BiZnO2Cl (P4mm) by r2SCAN+D4 → heat of formation -1.51 eV per atom
Ge5V6O25 (R-3) by r2SCAN → magnetic moment per atom 0.00 μ_B/atom
Ni$_{29}$Ir$_{2}$O$_{32}$ (R$\bar{3}$m), (01$\bar{1}$8) facet, on: cation by r2SCAN+U → adsorption energy of atomic oxygen on a metal or metalloid cation 0.29 eV
lanthanum(III) tungstate (C2/c), (11$\bar{1}$) facet by r2SCAN (remark: perhaps lowered by a distortion) → specific surface energy 0.55 J m-2
InAsO4 (Cmcm) by HSE06 → computed minimum direct band gap 3.67 eV, computed E$_{g}$ (with SOC) 3.49 eV
Cu$_{2}$Ni$_{2}$Mo$_{3}$O$_{12}$ (C2/c) by r2SCAN+U → cell volume per atom 13.4 Å³ per atom
Hg2In8SnSe3S13 (Cm) by r2SCAN+rVV10 → heat of formation -0.66 eV per atom
AuGe$_{7}$V$_{16}$O$_{48}$ (P1) by HSE06 → heat of formation -2.17 eV per atom
Al$_{2}$F$_{7}$ (I$\bar{4}$m2) by r2SCAN → density ρ 2.76 g cm⁻³, cohesive energy of the solid 4.90 eV per atom
TlGa3As4 (I-42m) by the study of doping limits (r2SCAN, against HSE06's band edges) → p-type dopability limit above the valence band edge -0.21 eV, n-type doping limit below the conduction band minimum -0.70 eV
TaWC$_{2}$ (P6$_{3}$/mmc), (10$\bar{1}$0) facet by r2SCAN → specific surface energy 2.59 J m-2
Be$_{2}$GeSiP$_{4}$ (I$\bar{4}$2m) by the study of doping limits (r2SCAN, against HSE06's band edges) → p-type dopability limit above the valence band edge -0.04 eV, n-type doping limit below the conduction band minimum -0.66 eV